Calculated properties

trigonal Sn2GeSi5 in P3m1, -1.6% (0001) biaxial strain by PET-OMat-S (machine-learned potential) (remark: without LO-TO splitting) -> ω_max(Γ) 448 cm^-1
trigonal GeSi5 in P3m1, at a pressure of 1 GPa by DFT-r2SCAN (remark: without LO-TO splitting) -> ω_max(Γ) 513 cm^-1
Ag2GeTe2S in Cmc21, at 2 GPa by DFT-PBEsol (remark: without LO-TO splitting) -> ω_max(Γ) 323 cm^-1
SnHfSSe3 in P3m1 by rVV10 (remark: without LO-TO splitting) -> ω_max(Γ) 300 cm^-1
orthorhombic ZnNiY2Si2 in Pmm2, at a pressure of 2.5 GPa by DFT-r2SCAN (remark: without LO-TO splitting) -> ω_max(Γ) 385 cm^-1
hexagonal YHBrI in P63mc, at a pressure of 1 GPa by HSE06+D3 (remark: without LO-TO splitting) -> ω_max(Γ) 1053 cm^-1
cubic InTa3 in Pm-3n by DFT-PBEsol (remark: without LO-TO splitting) -> ω_max(Γ) 211 cm^-1
Y3InO in Pm-3m by DFT-PBEsol (remark: without LO-TO splitting) -> ω_max(Γ) 406 cm^-1
InGa2BSb3P in Cm, on the lattice of InGa2BAs3P by PET-OMAD-S (machine-learned potential) (remark: without LO-TO splitting) -> ω_max(Γ) 683 cm^-1
orthorhombic GaAlO2Cl2 in Pmm2 by vdW-DF3-opt1 (remark: without LO-TO splitting) -> ω_max(Γ) 756 cm^-1
rhombohedral RuNaO3 in R-3c by CHGNet 0.3.0 (machine-learned potential) (remark: without LO-TO splitting) -> ω_max(Γ) 632 cm^-1
KSrBi in F-43m by PET-OMat-S (machine-learned potential) (remark: without LO-TO splitting) -> ω_max(Γ) 115 cm^-1
Li2PdF3Cl in Amm2 by DFT-r2SCAN (remark: without LO-TO splitting) -> ω_max(Γ) 512 cm^-1
ScZrRuFe in F-43m, -0.75% biaxial strain in the (001) plane by DFT-HSE06 (remark: without LO-TO splitting) -> ω_max(Γ) 282 cm^-1
FrNa2AsS4 in I-42m, +1.5% biaxial strain in the (100) plane by DFT-PBEsol (remark: without LO-TO splitting) -> ω_max(Γ) 395 cm^-1
AgCu5 in P4/mmm, +1.5% uniaxial strain along [110] by DFT-r2SCAN (remark: without LO-TO splitting) -> ω_max(Γ) 246 cm^-1